First-principles data

1. Cu3SbS4 (I-42m), on the lattice of Cu3SbSe4: HISS (remark: doubtful) computed Eg (direct) 0.591 eV; vs expt.: unstrained Cu3SbS4 (famatinite, I-42m): band gap 0.74 eV (298 K)